Calculated properties

| compound | symmetry | case | functional | theoretical direct band gap [eV] | observed |
|---|---|---|---|---|---|
| chalcopyrite ZnGeP2 | I-42d | on the r2SCAN structure | HSE06 with spin-orbit coupling | 2.03 | smallest direct gap = 2.37 eV (chalcopyrite, 300 K, A transition, pseudodirect material) |